Simulation summary

At the rev-vdW-DF2//r2SCAN+rVV10 level, CF3COOH on mono-H-terminated Si(100)-(2×1), both dimer atoms carrying one H each (coverage 0.85 per nm², reacted: 1 of its O on 1 Si, 1 of its C on 1 Si, inserted into a surface bond, and in the surface 1 Si-Si bond opened) (remark: not checked against measurements; other products may be lower) shows a reactive adsorption energy from the gas (negative if exothermic) of -0.94 eV.

At the rev-vdW-DF2//r2SCAN+rVV10 level, OH adsorbed on α-cristobalite SiO2(101) with 2.4 OSiMe3 and 2.4 OH per nm² (coverage 0.61 per nm², reacted: OH2 (with H from the surface, unbound)) (remark: not checked against measurements; one of several forms of this termination; other products may be lower) shows a reactive adsorption energy from the gas (negative if exothermic) of -1.57 eV.